Simulation summary

Zn-Li compound ZnLi3 in Pm-3m, #221, fixed ZnAg3 cell by HSEsol → frequency of the lowest Γ-point optical mode (negative values denote imaginary frequencies) 188.3 cm-1
sodium manganese hydride Na3MnH6 in R-3, #148 by GGA-PBEsol → net spin moment 0.2 Bohr magnetons per atom
MgCd4S5 in R3m, -2.4% biaxial strain in the (11-20) plane by r²SCAN → frequency of the lowest Γ-point optical mode (negative values denote imaginary frequencies) 28.53 cm-1
strontium zinc antimonide SrZnSb in P63/mmc, #194 by GGA-PBEsol (remark: without LO-TO splitting) → maximum zone-center phonon frequency (no LO-TO splitting) 213 cm-1
ScSb2Se4Br in C2/m, #12 by HSEsol → theoretical band gap Eg 1.6 eV
indium gallium sulfide InGaS2 in R3m, #160, under uniaxial strain of -0.5% in the [0001] direction by HSE06+D3(BJ) → theoretical band gap Eg 1.9 eV
calcium indium oxide Ca3InO in Pm-3m, #221 by r²SCAN → average DOS within approximately ±0.2 eV of the Fermi level 0.651 states/eV per atom
LaSeO3H in P21/m, #11 by HSE06 → frequency of the lowest Γ-point optical mode (negative values denote imaginary frequencies) 38.56 cm-1
gold gallium oxide AuGaO2 in R-3m, #166 by r²SCAN → theoretical lowest direct band-gap energy E_dir 2.097 eV
nickel indium sulfide NiIn2S4 in C2/m, #12 by r²SCAN+rVV10 → mean atomic volume 22 Å³ per atom
magnesium cadmium zinc oxide Mg2CdZnO4 in P-4m2, #115, ε_biax = +2% in the (001) plane by MACE-MPA-0 (machine-learned potential) → strain energy per atom 2.797 meV/atom, average in-plane normal stress (+ tensile, − compressive) 1.636 GPa
TlAgCd2F4Cl2 in I4mm, at 1 GPa by r²SCAN (remark: without LO-TO splitting) → maximum zone-center phonon frequency (no LO-TO splitting) 463 cm-1